Computed values

TiGe (titanium germanide) (Cmcm, orthorhombic), (0 0 1) face, t_film = 9.2 Å
functional: vdW-DF2
remark: doubtful: it includes the strain energy of another functional's geometry
surface formation energy: 0.94 J m⁻²

(1 0 0)-oriented intermetallic AgCu₅ surface (Cmmm, orthorhombic), t_film = 10.9 Å
functional: r2SCAN
calculated energy band gap: 0.00 eV

intermetallic Co₂GaSn₃ (Fmm2, orthorhombic)
functional: r2SCAN
density of states within about 0.4 eV of the Fermi energy: 0.625 states/eV per atom

Sc₈As₃Te₃Se (R3̄m, rhombohedral)
functional: r²SCAN+SOC
density of states within about 0.4 eV of the Fermi energy: 0.518 states/eV per atom

intermetallic Ni₃CuAl₂ (P4/mmm, tetragonal)
functional: PBEsol
remark: without LO-TO splitting
top zone-centre optical mode: 359 cm^-1

Ga2AlAsSe3 (Cm), Hg substituting for Al, 1 in 6
functional: LDA
remark: doubtful: it includes the strain energy of another functional's geometry
substitutional energy: 1.72 eV

intermetallic BaSr₂Zn (C2/m, monoclinic), neutral O interstitial, cell size N_atoms = 32
functional: HISS
density of states within about 0.4 eV of the Fermi energy: 0.794 states/eV per atom

L12 Fe₃Ga
functional: LDA
density of states within about 0.4 eV of the Fermi energy: 0.808 states/eV per atom
spin polarization near the Fermi level: -17.23 %
largest single-site spin moment (m_max): 2.289 μ_B
measured: Fe3Ga (Fm-3m): ordered moment = 1.5 μB (for Fe, 298 K, site A)

NbVSb₄ (niobium vanadium antimonide) (Cm, monoclinic)
functional: PBEsol
density of states within about 0.4 eV of the Fermi energy: 0.357 states/eV per atom

MnFe4PdNi4 (P4mm)
functional: optB88-vdW
remark: doubtful: it includes the strain energy of another functional's geometry
formation energy from the elements: 0.00 eV/atom

Y₈BTe₄Se₃ (R3̄m, rhombohedral), P-for-Te substitution (site 1 of 2), 1-in-8 replacement
functional: r2SCAN
density of states within about 0.4 eV of the Fermi energy: 0.324 states/eV per atom

uranium oxide telluride (P4/nmm, tetragonal), neutral vacant O site, cell size N_atoms = 24
functional: r2SCAN
remark: doubtful: the cells may be in different spin or electronic states, so their differences needn't come from the stated change
density of states within about 0.4 eV of the Fermi energy: 0.627 states/eV per atom